Computed values

N₂H₄* dissociation to 2 NH₂* on Mo(321) pre-covered with 10.8 F atoms/nm², slab area 1.11 × 10⁻¹⁴ cm² per cell by harmonic transition-state theory on RPBE//rev-vdW-DF2 (remark: the layer rearranges into a higher form than its reference, and a lower one may exist) → log10(kf/s⁻¹) at 200 °C 6.2, log10(kf/s⁻¹) at 300 °C 7.5, log10(kf/s⁻¹) at 400 °C 8.4
Al(acac)(CH₃)₂ → Al(acac)(CH₃) + CH₃, all adsorbed on Ni(111), acac: acetylacetonate by harmonic transition-state theory on RPBE//rev-vdW-DF2 (remark: a pose with a barely broken bond is lower; DFT didn't follow the whole path; the reactant is unbound in this method, so this means little) → log10(kf/s⁻¹) at 200 °C 9.1, log10(kf/s⁻¹) at 300 °C 9.6, log10(kf/s⁻¹) at 400 °C 10.0
reaction Ru(cyclo[C(CH2)CHCHCHCH])(MeCp)* → Ru(MeCp)* + cyclo[C(CH2)CHCHCHCH]* on Ru(0001) by harmonic transition-state theory on r²SCAN+rVV10//rev-vdW-DF2 (remark: the same calculation in rev-vdW-DF2 missed its lab check on barriers; an adsorbate's ring lies on the surface, and has nearly left its metal) → log10(kf/s⁻¹) at 200 °C 12.6, log10(kf/s⁻¹) at 300 °C 12.7, log10(kf/s⁻¹) at 400 °C 12.8
the reaction Hf(cyclo[CCHCHCHCH])Cp(NH)* → Hf(cyclo[CCHCHCHCH])(Cp)* + NH* on Hf/N-terminated HfN(100) by harmonic transition-state theory on rev-vdW-DF2 (remark: this method missed its lab check on barriers) → log10(kf/s⁻¹) at 200 °C -12.6, log10(kf/s⁻¹) at 300 °C -8.3, log10(kf/s⁻¹) at 400 °C -5.3, 300 °C reverse rate constant per site at unit coverages, log10(k/s⁻¹) 7.8
reaction of adsorbed TiF₂ with adsorbed hydrogen to form adsorbed TiF and adsorbed HF on Si/Ti-terminated C54-TiSi₂(131), with cell axes ordered a < b < c by harmonic transition-state theory on optB88-vdW//rev-vdW-DF2 (remark: the same calculation in rev-vdW-DF2 missed its lab check on barriers) → 200 °C forward rate constant per site at unit coverages, log10(k/s⁻¹) -16.3, 300 °C forward rate constant per site at unit coverages, log10(k/s⁻¹) -11.1, 400 °C forward rate constant per site at unit coverages, log10(k/s⁻¹) -7.4, 300 °C reverse rate constant per site at unit coverages, log10(k/s⁻¹) 9.8
Al(N,N'-diisopropylacetamidinate)(C₂H₅)* → Al(C₂H₅)* + N,N'-diisopropylacetamidinate* on Al-terminated NiAl(100), iPr-amd: N,N'-diisopropylacetamidinate by harmonic transition-state theory on optB88-vdW//rev-vdW-DF2 (remark: the same calculation in rev-vdW-DF2 missed its lab check on barriers; DFT didn't follow the whole path) → log10(kf/s⁻¹) at 200 °C 3.4, log10(kf/s⁻¹) at 300 °C 5.1, log10(kf/s⁻¹) at 400 °C 6.4, 300 °C reverse rate constant per site at unit coverages, log10(k/s⁻¹) -0.2
CH₃CH₂C* → CH₃CHC* + H* on D0₂₃-ZrAl₃(110), Al-terminated by harmonic transition-state theory on rev-vdW-DF2 (remark: this method missed its lab check on barriers) → log10(kf/s⁻¹) at 200 °C 8.4, log10(kf/s⁻¹) at 300 °C 9.1, log10(kf/s⁻¹) at 400 °C 9.5, 300 °C reverse rate constant per site at unit coverages, log10(k/s⁻¹) 8.8
reaction Rh(EtCp)(chd)* → Rh(cyclo[CH2CHCHCHCHCH])(EtCp)* + H* on Rh(211) precovered with 7.3 CO per nm², 1.78 nm² cell, chd: 1,3-cyclohexadiene by harmonic transition-state theory on rev-vdW-DF2 (remark: this method missed its lab check on clean surfaces' barriers; the barrier may be far too high, as the path may not begin at the reactant's lowest pose; the barrier may be too low, as DFT didn't follow the whole path; may be too fast, as any rise to the separated fragments isn't counted) → log10(kf/s⁻¹) at 200 °C -3.5, log10(kf/s⁻¹) at 300 °C -0.6, log10(kf/s⁻¹) at 400 °C 1.4, log10 γ (reaction probability per gas-phase collision with the surface, no blocking by the layer, 300 °C) 0.0